an O vacancy near the interface of ZrO2/SiO2 on Si(001), 2.7 Å into the amorphous SiO2 from interface 3, the second interface of SiO2 with ZrO2, at a site bonded to 1 Si + 1 Zr; hybrid DFT (HSE06) (remark: one site in one model); net spin moment, q = 0: 0.00 μ_B; closest Si···Zr approach across the vacancy at charge state 0: 3.12 Å
free-standing graphene with a four-atom hole (one C and its three neighbours) whose 6 rim atoms each carry one H, 74-atom sheet supercell; r2SCAN+rVV10; net magnetic moment: 2 μ_B; radius of the widest straight channel through the sheet (to the nuclei): 1.65 Å; out-of-plane buckling: 1.88 Å; largest displacement of an atom as the defect relaxes: 1.59 Å
N-decorated V_O near the interface between the (001) face of monoclinic HfO2 and amorphous SiO2, at a depth of 0.7 Å in monoclinic HfO2 from interface 1; hybrid DFT (HSE06) (remark: one site in one model); net spin moment, q = +3: 0.00 μ_B; d_min of the N atom (bond to O, q = +3): 1.373 Å; IAO charge of the N atom, charge state +3: -0.13 e
Si-site vacancy close to the interface of a HfO2/SiO2 bilayer on Si(110), interface 1: upper (110) face of Si next to SiO2, distance into Si: 4.4 Å, site coordination: 4 Si; hybrid DFT (HSE06) (remark: one site in one model); net spin moment, q = -1: 1 μ_B; minimum silicon–silicon separation across the vacancy in the -1 charge state: 2.78 Å; maximum Hirshfeld spin moment on a single atom (Si), charge state -1: 0.47 μ_B
a regular Si-Si bond with added Cl near the interface of nitrided SiO2 on Si(001), 1.2 Å into the Si from interface 1; hybrid DFT (HSE06) (remark: one site in one model); net spin moment, q = +1: 0.00 μ_B; d_min of the Cl atom (bond to Si, q = +1): 2.126 Å; IAO charge of the Cl atom, charge state +1: -0.23 e
C substituting for O, with H added, near the a-SiO2/a-InGaZnO4 interface, within non-crystalline InGaZnO4, 1.7 Å from interface no. 1; hybrid DFT (HSE06) (remark: one site in one model); net spin moment, q = -1: 0.00 μ_B
As on Ga's site with added H near the interface of Al2O3 on cation-terminated In0.5Ga0.5As(001), depth 9.3 Å in In0.5Ga0.5As from interface 2, between its lower cation-terminated (001) face and Al2O3; hybrid DFT (HSE06) (remark: one site in one model); net spin moment, q = 0: 1 μ_B; maximum Hirshfeld spin moment on a single atom (As), charge state 0: 0.21 μ_B
Ga dangling bond (backed by two As and one O) with added F near the interface of Al2O3 on Ga-terminated GaAs(001), 0.7 Å into the GaAs from interface 1, its upper cation-terminated (001) face against Al2O3; hybrid DFT (HSE06) (remark: one site in one model; the passivant also bonds to other atoms); net spin moment, q = 0: 0.00 μ_B; d_min of the F atom (bond to Al, q = 0): 1.900 Å; IAO charge of the F atom, charge state 0: -0.49 e
As-on-Ga substitution close to the HfO2/GaAs(110) heterointerface, interface 2 (lower GaAs (110) vs HfO2), 4.9 Å into GaAs, site with 4 As bonds; hybrid DFT (HSE06) (remark: one site in one model); net spin moment, q = -2: 0.00 μ_B; d_min of the As atom (bond to Ga, q = -2): 2.458 Å; IAO charge of the As atom, charge state -2: 0.04 e
individual B atom on a defect-free, free-standing trigonal prismatic (1H) WS2 monolayer, at its landing site; RPBE-D3(0) on r2SCAN+rVV10 geometries (remark: bonds of the sheet break open); net magnetic moment: 1 μ_B
interstitial H near the interface of SiO2 on relaxed Si0.25Ge0.75(001), 1.8 Å into the Si0.25Ge0.75 from interface 2, bonded to 1 Ge + 1 Si at charge +1, bonded to 1 Si at charge -1; hybrid DFT (HSE06) (remark: one site in one model); net spin moment, q = 0: 1 μ_B; d_min of the H atom (bond to Si, q = 0): 1.493 Å; IAO charge of the H atom, charge state 0: -0.12 e; maximum Hirshfeld spin moment on a single atom (Ge), charge state 0: 0.42 μ_B
V_O near the a-Al2O3/1L-WSe2 interface, interface 1, depth 2.1 Å into a-Al2O3, 3 aluminum neighbors; HSE06+D3(BJ) (remark: one site in one model); net spin moment, q = +2: 0.00 μ_B; minimum aluminum–aluminum separation across the vacancy in the +2 charge state: 3.09 Å
Cl substituting for the O of an O dangling bond backed by a single Si, near the a-SiO2/monolayer MoS2 interface, within non-crystalline SiO2, 1.5 Å from interface no. 1; HSE06+D3(BJ) (remark: one site in one model); net spin moment, q = 0: 0.00 μ_B; d_min of the Cl atom (bond to Si, q = 0): 2.045 Å; IAO charge of the Cl atom, charge state 0: -0.30 e
C substituting for O, with H added, near the a-Al2O3/a-InGaZnO4 interface, within non-crystalline InGaZnO4, 3.5 Å from interface no. 2; hybrid DFT (HSE06) (remark: one site in one model); net spin moment, q = +2: 1 μ_B; maximum Hirshfeld spin moment on a single atom (C), charge state +2: 0.37 μ_B
O vacancy plus H close to the interface between amorphous SiO2 and β-phase Ga2O3(-201), β-Ga2O3, d = 1.0 Å from interface 1; hybrid DFT (HSE06) (remark: one site in one model; the passivant doesn't stay bonded at the defect; the defect moves or rebonds away from this site); net spin moment, q = +2: 1 μ_B; d_min of the H atom (bond to O, q = +2): 0.972 Å; IAO charge of the H atom, charge state +2: 0.43 e; maximum Hirshfeld spin moment on a single atom (Ga), charge state +2: 0.56 μ_B
V_As near the In0.5Ga0.5P/GaAs(001) interface, with the In0.5Ga0.5P pseudomorphic, 2.1 Å deep in GaAs, measured from interface 1, 4-fold coordinated by Ga; hybrid DFT (HSE06) (remark: one site in one model); net spin moment, q = -2: 1 μ_B; minimum gallium–gallium separation across the vacancy in the -2 charge state: 2.51 Å; maximum Hirshfeld spin moment on a single atom (Ga), charge state -2: 0.19 μ_B
C on Si's site near the interface of SiO2 on 4H-SiC(1-100), 5.6 Å into the 4H-SiC from interface 2, at a site bonded to 4 C; hybrid DFT (HSE06) (remark: one site in one model); net spin moment, q = 0: 0.00 μ_B; distance from the C atom to its nearest bonded neighbour, C, charge state 0: 1.649 Å; IAO charge of the C atom, charge state 0: 0.09 e
V_In near the In0.5Ga0.5As/InP(001) interface, with the In0.5Ga0.5As pseudomorphic, 6.7 Å deep in InP, measured from interface 1, 4-fold coordinated by P; hybrid DFT (HSE06) (remark: one site in one model; the defect moves or rebonds away from this site); net spin moment, q = +3: 0.00 μ_B; minimum phosphorus–phosphorus separation across the vacancy in the +3 charge state: 2.27 Å
scandium on the hafnium site near the interface of a-HfO2 on a-InGaZn4O7, interface 1, depth 0.7 Å into a-HfO2, 5 oxygen neighbors; hybrid DFT (HSE06) (remark: one site in one model); net spin moment, q = 0: 1 μ_B; d_min of the Sc atom (bond to O, q = 0): 1.982 Å; IAO charge of the Sc atom, charge state 0: 1.33 e; maximum Hirshfeld spin moment on a single atom (O), charge state 0: 0.64 μ_B
N on O's site near the interface of amorphous Al2O3 on amorphous In3GaZn2O8, 0.2 Å into the amorphous Al2O3 from interface 1, at a site bonded to 3 Al; hybrid DFT (HSE06) (remark: one site in one model); net spin moment, q = -1: 0.00 μ_B; d_min of the N atom (bond to Al, q = -1): 1.830 Å; IAO charge of the N atom, charge state -1: -1.13 e
nitrogen vacancy (V_N) in the vicinity of the Al2O3/Al0.25Ga0.75N(0001) interface, d = 6.1 Å from interface 2 into Al0.25Ga0.75N, (000-1) N-face of Al0.25Ga0.75N abutting Al2O3, NN: 4 Ga; hybrid DFT (HSE06) (remark: one site in one model); net spin moment, q = +3: 0.00 μ_B; minimum gallium–gallium separation across the vacancy in the +3 charge state: 3.91 Å
individual Br atom on a defect-free, free-standing trigonal prismatic (1H) MoS2 monolayer, at its landing site; RPBE-D3(0) on r2SCAN+rVV10 geometries; net magnetic moment: 1 μ_B
interstitial H near the interface of amorphous Al2O3 on β-Ga2O3(-201), 4.7 Å into the amorphous Al2O3 from interface 1, bonded to 1 O at charge +1, bonded to 2 Al at charge -1; hybrid DFT (HSE06) (remark: one site in one model; its depth differs with its charge); net spin moment, q = +1: 0.00 μ_B; d_min of the H atom (bond to O, q = +1): 0.972 Å; IAO charge of the H atom, charge state +1: 0.41 e
P on Si's site near the interface of SiO2 on Si3N4, 0.9 Å into the amorphous SiO2 from interface 2, at a site bonded to 1 N + 3 O; hybrid DFT (HSE06) (remark: one site in one model); net spin moment, q = -1: 0.00 μ_B; d_min of the P atom (bond to O, q = -1): 1.619 Å; IAO charge of the P atom, charge state -1: 1.21 e
V_O near the a-HfO2/1L-MoS2 interface, interface 2, depth 3.0 Å into a-HfO2, 4 hafnium neighbors; HSE06+D3(BJ) (remark: one site in one model); net spin moment, q = +2: 0.00 μ_B; minimum hafnium–hafnium separation across the vacancy in the +2 charge state: 3.39 Å
V_O near the a-Al2O3/1L-MoS2 interface, interface 2, depth 5.3 Å into a-Al2O3, 3 aluminum neighbors; HSE06+D3(BJ) (remark: one site in one model); net spin moment, q = +1: 1 μ_B; minimum aluminum–aluminum separation across the vacancy in the +1 charge state: 3.02 Å; maximum Hirshfeld spin moment on a single atom (Al), charge state +1: 0.23 μ_B
V_O near the GeO2/Ge(001) interface, interface 2, depth 0.9 Å into a-GeO2, 2 germanium neighbors; hybrid DFT (HSE06) (remark: one site in one model); net spin moment, q = +2: 0.00 μ_B; minimum germanium–germanium separation across the vacancy in the +2 charge state: 4.04 Å
oxygen vacancy near the a-La2O3/a-SiO2 interface, interface 2, depth 3.3 Å into a-SiO2, 2 silicon neighbors; hybrid DFT (HSE06) (remark: one site in one model); net spin moment, q = +2: 0.00 μ_B; minimum silicon–silicon separation across the vacancy in the +2 charge state: 4.38 Å
N at an O vacancy near the interface of SiO2 with Si-strained Si0.75Ge0.25(001), depth in Si0.75Ge0.25 = 0.3 Å, relative to interface 1; hybrid DFT (HSE06) (remark: one site in one model); net spin moment, q = 0: 1 μ_B; d_min of the N atom (bond to Si, q = 0): 1.629 Å; IAO charge of the N atom, charge state 0: -1.01 e; maximum Hirshfeld spin moment on a single atom (N), charge state 0: 0.24 μ_B
Si dangling bond (backed by two Si and one Ge) with N in place of the Si near the interface of HfO2/SiO2 on Si0.5Ge0.5(001) strained to Si, 0.6 Å into the Si0.5Ge0.5 from interface 1, its upper (001) face against SiO2; hybrid DFT (HSE06) (remark: one site in one model); net spin moment, q = -2: 0.00 μ_B; d_min of the N atom (bond to Si, q = -2): 1.673 Å; IAO charge of the N atom, charge state -2: -1.10 e
Ti_Si–H complex near the Si(001)/Si4O5N2 interface, 3.1 Å from interface 1 on the Si side; hybrid DFT (HSE06) (remark: one site in one model); net spin moment, q = 0: 1 μ_B; maximum Hirshfeld spin moment on a single atom (Ti), charge state 0: 0.85 μ_B
V_O–H pair near the SiO2/Al0.25Ga0.75N heterointerface on the polar faces, Al0.25Ga0.75N(0001) metal face/a-SiO2 interface 1, 1.0 Å into the SiO2; hybrid DFT (HSE06) (remark: one site in one model; the passivant doesn't stay bonded at the defect); net spin moment, q = +3: 0.00 μ_B; d_min of the H atom (bond to O, q = +3): 0.980 Å; IAO charge of the H atom, charge state +3: 0.41 e